Simulation summary

| crystal | space group | system | theory | remark | result |
|---|---|---|---|---|---|
| Ti₃Zn₂Cd | Cmmm | on the lattice of Ti3Zn2Ga | DFT-PBEsol | - | density of states within about 0.2 eV of the Fermi level 1.103 states/eV per atom; spin polarisation near the Fermi level -2.41 %; largest spin moment on one atom 0.219 μB |
| RuRh | P-6m2 | - | DFT-HSE06 | - | density of states within about 0.2 eV of the Fermi level 0.797 states/eV per atom; mean Fermi velocity 6.165 10⁵ m/s |
| Nb₂Pd | Fmmm | -0.5% biaxial strain in the (100) plane | r2SCAN+rVV10 | - | density of states within about 0.2 eV of the Fermi level 0.664 states/eV per atom; mean Fermi velocity 5.317 10⁵ m/s; energy relative to the unstrained cell 0.435 meV/atom; mean in-plane stress, positive in tension -0.834 GPa |
| Ti₅V₃ | P4/mmm | - | DFT-r2SCAN | - | density of states within about 0.2 eV of the Fermi level 1.950 states/eV per atom |
| Nb₄C₂PS | P-6m2 | - | DFT-r2SCAN | - | density of states within about 0.2 eV of the Fermi level 0.388 states/eV per atom |
| SrZn₄Si₃ | P4/mmm | on the lattice of CaZn4Si3 | DFT-PBEsol | - | density of states within about 0.2 eV of the Fermi level 0.214 states/eV per atom |
| V6IrGa | Pm-3 | - | DFT-HSE06 | - | density of states within about 0.2 eV of the Fermi level 0.665 states/eV per atom; shear modulus (Hill average) 95.67 GPa; Young's modulus (Hill average) 252.3 GPa; elastic constant C11 414.7 GPa; elastic constant C12 140.1 GPa; elastic constant C44 74.85 GPa |
| Mo2SiP | Pmn21 | - | DFT (LDA) | - | density of states within about 0.2 eV of the Fermi level 0.577 states/eV per atom |
| Ti4ZnInO2 | P-6m2 | -2.4% biaxial strain in the (10-10) plane | HISS | - | density of states within about 0.2 eV of the Fermi level 0.409 states/eV per atom; energy relative to the unstrained cell 15.77 meV/atom; mean in-plane stress, positive in tension -7.890 GPa |
| Ir₂Ni₂GeSi | P4mm | - | LAK | - | density of states within about 0.2 eV of the Fermi level 0.917 states/eV per atom |
| Y₂CrN | R-3m | - | rSCAN | - | density of states within about 0.2 eV of the Fermi level 0.521 states/eV per atom; mean Fermi velocity 3.214 10⁵ m/s; spin polarisation near the Fermi level 13.15 %; largest spin moment on one atom 3.954 μB |
| VMnGa | I4mm | +1.5% uniaxial strain along [001], other dimensions held | DFT-r2SCAN | - | density of states within about 0.2 eV of the Fermi level 0.963 states/eV per atom; mean Fermi velocity 2.376 10⁵ m/s; energy relative to the unstrained cell 2.345 meV/atom; uniaxial stress, positive in tension 3.937 GPa |
| NbPt₂Zn₃ | P4/mmm | - | AM05 | - | density of states within about 0.2 eV of the Fermi level 0.325 states/eV per atom |
| TaZr2 | P6/mmm | - | DFT (LDA) | - | density of states within about 0.2 eV of the Fermi level 1.225 states/eV per atom; mean Fermi velocity 3.371 10⁵ m/s; shear modulus (Hill average) 33.88 GPa; Young's modulus (Hill average) 93.95 GPa; elastic constant C11 193.9 GPa; elastic constant C12 136.1 GPa |
| TiIrGe | P-6m2 | - | AM05 | - | density of states within about 0.2 eV of the Fermi level 0.645 states/eV per atom; mean Fermi velocity 4.350 10⁵ m/s |
| Ba2Rh2Zn | R-3m | -2.4% biaxial strain in the (0001) plane, other dimensions held | DFT-HSE06 | doubtful | density of states within about 0.2 eV of the Fermi level 0.412 states/eV per atom; energy relative to the unstrained cell 17.00 meV/atom |